Simulation summary

Q: What does transition-state theory on rev-vdW-DF2//r²SCAN+rVV10 give for the reaction Hf(NEtMe)4 → C12H31HfN4* + H* (by C-H scission; Hf(NEtMe)4 = tetrakis(ethylmethylamido)hafnium) at a full inhibitor layer of aniline (bound by aniline → C6H6N* + ½ H2; 2.0 per nm²), less one molecule per cell, on bare tungsten(110) (1.48 nm² supercell, gas pressure 10 Pa) (remark: not checked against measurements; an unconfirmed saddle; assumes that the H is carried off; with estimated vibrations)?
A: The log10 of the net rate per site in s⁻¹ at 150 °C, ignoring competing reactions is 4.1, the log10 of the net rate per site in s⁻¹ at 250 °C, ignoring competing reactions is 4.1 and the log10 of the net rate per site in s⁻¹ at 350 °C, ignoring competing reactions is 3.7.

Task: estimate the transition-state theory on rev-vdW-DF2//r²SCAN+rVV10 result for the reaction Ru(acac)2(CO)2 → Ru(acac)2(CO)* + CO* (Ru(acac)2(CO)2 = bis(acetylacetonato)dicarbonylruthenium) at a full inhibitor layer of aniline (bound by aniline → C6H6N* + ½ H2; 1.9 per nm²) on bare ruthenium(0001) (1.57 nm² supercell, gas pressure 10 Pa) (remark: not checked against measurements; the product can fall back, so it assumes a further step that takes 1 s; with estimated vibrations).
Answer: log10 of the net rate per site in s⁻¹ at 150 °C, ignoring competing reactions 1.0, log10 of the net rate per site in s⁻¹ at 250 °C, ignoring competing reactions 1.0 and log10 of the net rate per site in s⁻¹ at 350 °C, ignoring competing reactions 0.8

Task: estimate the transition-state theory on optB88-vdW//r²SCAN+rVV10 result for the reaction Mo(CO)5* + H2 → Mo(CO)4(H2)* + CO on hydroxylated monoclinic ZrO2(-111), with 4.5 bridging OH per nm², carrying the product of Mo(CO)6 → Mo(CO)5* + CO (1.33 nm² supercell, gas pressure 10 Pa) (remark: not checked against measurements; the ligand could probably leave far faster unaided).
Answer: log10 of the net rate per site in s⁻¹ at 150 °C, ignoring competing reactions -8.0, log10 of the net rate per site in s⁻¹ at 250 °C, ignoring competing reactions -5.6, log10 of the net rate per site in s⁻¹ at 350 °C, ignoring competing reactions -4.0 and log10 of the net rate per site in s⁻¹ at 450 °C, ignoring competing reactions -2.8

Task: estimate the transition-state theory on HSE06-D3(BJ)//r²SCAN+rVV10 result for the reaction O-H* + SiMe2Cl2 → O-SiMe2Cl* + HCl (SiMe2Cl2 = dichlorodimethylsilane) on amorphous SiO2 with 4.1 OH per nm² (1.45 nm² cell, gas at 10 Pa) (remark: r2SCAN+rVV10 missed its lab check on sticking probabilities; one patch of a glass that a learned potential made; the adsorbed and transition states count from slightly different forms of the surface; the reference surface relaxed to a lower form; the slab has a lower form).
Answer: log10 of the net rate per site in s⁻¹ at 150 °C, ignoring competing reactions -4.5, log10 of the net rate per site in s⁻¹ at 250 °C, ignoring competing reactions -3.8, log10 of the net rate per site in s⁻¹ at 350 °C, ignoring competing reactions -3.3 and log10 of the net rate per site in s⁻¹ at 450 °C, ignoring competing reactions -3.0

Task: estimate the transition-state theory on optB88-vdW//r²SCAN+rVV10 result for the reaction RuCp2 → Ru(C5H5)* + C5H5* (RuCp2 = bis(cyclopentadienyl)ruthenium) on bare platinum(111) (1.07 nm² supercell, gas pressure 10 Pa) (remark: r2SCAN+rVV10 missed its lab check on sticking probabilities; a higher saddle may lie on the way; crowded by its periodic images; its electronic state is in doubt; the adsorbed molecule has a nearly broken bond).
Answer: log10 of the net rate per site in s⁻¹ at 150 °C, ignoring competing reactions 4.2, log10 of the net rate per site in s⁻¹ at 250 °C, ignoring competing reactions 3.9, log10 of the net rate per site in s⁻¹ at 350 °C, ignoring competing reactions 3.4 and log10 of the net rate per site in s⁻¹ at 450 °C, ignoring competing reactions 1.7

Q: What does transition-state theory on optB88-vdW//r²SCAN+rVV10 give for the reaction O-H* + hexyne → O-(hexyne·H)* (hexyne = 3-hexyne) on native copper oxide modeled as Cu2O(100) with 5.6 bridging OH nm⁻² (1.43 nm² supercell, gas pressure 10 Pa) (remark: r2SCAN+rVV10 missed its lab check on sticking probabilities; a lower path may exist)?
A: The log10 of the net rate per site in s⁻¹ at 150 °C, ignoring competing reactions is -8.7, the log10 of the net rate per site in s⁻¹ at 250 °C, ignoring competing reactions is -7.4, the log10 of the net rate per site in s⁻¹ at 350 °C, ignoring competing reactions is -6.4 and the log10 of the net rate per site in s⁻¹ at 450 °C, ignoring competing reactions is -5.9.

Task: estimate the transition-state theory on optB88-vdW//r²SCAN+rVV10 result for the reaction C6H6 → C6H5* + H* (by C-H scission, with the H going to the surface's N) on bare TiN(100) (1.16 nm² cell, gas at 10 Pa) (remark: r2SCAN+rVV10 missed its lab check on sticking probabilities; its electronic state is in doubt; the product can fall back, so it assumes a further step that takes 1 s; with estimated vibrations).
Answer: log10 of the net rate per site in s⁻¹ at 150 °C, ignoring competing reactions -18.7, log10 of the net rate per site in s⁻¹ at 250 °C, ignoring competing reactions -17.3, log10 of the net rate per site in s⁻¹ at 350 °C, ignoring competing reactions -16.3 and log10 of the net rate per site in s⁻¹ at 450 °C, ignoring competing reactions -15.6

Task: estimate the transition-state theory on optB88-vdW//r²SCAN+rVV10 result for the reaction [C4H9S]* + Hf(MeCp)2Me(OMe) → Me* + [C4H9S]Hf(MeCp)2(OMe) (Hf(MeCp)2Me(OMe) = methoxo(methyl)bis(methylcyclopentadienyl)hafnium) at a full inhibitor layer of butanethiol (bound by BuSH → C4H9S* + ½ H2; 6.1 per nm²), less one molecule per cell, on bare copper(111) (1.48 nm² supercell, gas pressure 10 Pa) (remark: not checked against measurements; from a constrained structure, not a true saddle; the final products' energy is unknown; with estimated vibrations).
Answer: log10 of the net rate per site in s⁻¹ at 150 °C, ignoring competing reactions -43.6, log10 of the net rate per site in s⁻¹ at 250 °C, ignoring competing reactions -35.9 and log10 of the net rate per site in s⁻¹ at 350 °C, ignoring competing reactions -30.7

Q: What does transition-state theory on HSE06-D3(BJ)//r²SCAN+rVV10 give for the reaction O-H* + Ru(tmm)(CO)3 → O-Ru(CO)3(tmm·H)* (Ru(tmm)(CO)3 = tricarbonyl(trimethylenemethane)ruthenium) at a full inhibitor layer of bis(dimethylamino)dimethylsilane (bound by SiMe2(NMe2)2 + H* → SiC4H12N* + C2H7N; 1.7 per nm²) on OH-terminated amorphous HfO2 (6.7 OH nm⁻²) (1.19 nm² supercell, gas pressure 10 Pa) (remark: not checked against measurements; one patch of a glass that a learned potential made; the product can fall back, so it assumes a further step that takes 1 s; with estimated vibrations)?
A: The log10 of the net rate per site in s⁻¹ at 150 °C, ignoring competing reactions is -28.8, the log10 of the net rate per site in s⁻¹ at 250 °C, ignoring competing reactions is -26.0 and the log10 of the net rate per site in s⁻¹ at 350 °C, ignoring competing reactions is -24.2.

Task: estimate the transition-state theory on rev-vdW-DF2//r²SCAN+rVV10 result for the reaction N-H* + HfCp(NMe2)3 → N-Hf(C5H5)(NMe2)2* + HNMe2 (HfCp(NMe2)3 = (cyclopentadienyl)tris(dimethylamido)hafnium) at a full inhibitor layer of trichloro(propyl)silane (bound by Si(nPr)Cl3 + H* → SiC3H7Cl2* + HCl; 2.6 per nm²) on a-Si3N4 surface bearing 4.3 NH2 groups and 4.3 NH groups per nm² (1.16 nm² supercell, gas pressure 10 Pa) (remark: not checked against measurements; from a constrained structure, not a true saddle; its edge-sharing tetrahedra may be unusually reactive; one patch of a glass that a learned potential made; the final products' energy is unknown; the slab has a lower form; with estimated vibrations).
Answer: log10 of the net rate per site in s⁻¹ at 150 °C, ignoring competing reactions -38.7, log10 of the net rate per site in s⁻¹ at 250 °C, ignoring competing reactions -32.2 and log10 of the net rate per site in s⁻¹ at 350 °C, ignoring competing reactions -27.7

Q: What does transition-state theory on rev-vdW-DF2//r²SCAN+rVV10 give for the reaction C4H12NSi* + H2O → C4H13NOSi + H* at a full inhibitor layer of bis(dimethylamino)dimethylsilane (bound by SiMe2(NMe2)2 + H* → SiC4H12N* + C2H7N; 1.8 per nm²) on OH-terminated amorphous Al2O3 (7.2 OH nm⁻²) (1.11 nm² supercell, gas pressure 10 Pa) (remark: r2SCAN+rVV10 missed its lab check on layers' densities and losses; a higher saddle may lie on the way; one patch of a glass that a learned potential made; the slab has a lower form; with estimated vibrations)?
A: The log10 of the net rate per site in s⁻¹ at 150 °C, ignoring competing reactions is -12.8, the log10 of the net rate per site in s⁻¹ at 250 °C, ignoring competing reactions is -10.3, the log10 of the net rate per site in s⁻¹ at 350 °C, ignoring competing reactions is -8.5 and the log10 of the net rate per site in s⁻¹ at 450 °C, ignoring competing reactions is -7.2.

Task: estimate the transition-state theory on r²SCAN+rVV10 result for the reaction [C5H4N]* + Mo(CO)6 → [C5H4N]Mo(CO)5* + CO at a full inhibitor layer of pyridine (bound by pyridine → C5H4N* + ½ H2; 4.6 per nm²) on bare molybdenum(110) (1.54 nm² supercell, gas pressure 10 Pa) (remark: not checked against measurements; a higher saddle may lie on the way; from a constrained structure, not a true saddle; with estimated vibrations).
Answer: log10 of the net rate per site in s⁻¹ at 150 °C, ignoring competing reactions -36.4, log10 of the net rate per site in s⁻¹ at 250 °C, ignoring competing reactions -30.1 and log10 of the net rate per site in s⁻¹ at 350 °C, ignoring competing reactions -25.9

Task: estimate the transition-state theory on optB88-vdW//r²SCAN+rVV10 result for the reaction O-H* + Hf(MeCp)2Me(OMe) → O-Hf(MeCp)2Me* + MeOH (Hf(MeCp)2Me(OMe) = methoxo(methyl)bis(methylcyclopentadienyl)hafnium) on OH-terminated amorphous Ta2O5 (4.7 OH nm⁻²) (1.27 nm² supercell, gas pressure 10 Pa) (remark: r2SCAN+rVV10 missed its lab check on sticking probabilities; one patch of a glass that a learned potential made; the adsorbed molecule has a nearly broken bond; the slab has a lower form; with estimated vibrations).
Answer: log10 of the net rate per site in s⁻¹ at 150 °C, ignoring competing reactions 4.0, log10 of the net rate per site in s⁻¹ at 250 °C, ignoring competing reactions 4.1, log10 of the net rate per site in s⁻¹ at 350 °C, ignoring competing reactions 4.0 and log10 of the net rate per site in s⁻¹ at 450 °C, ignoring competing reactions 3.7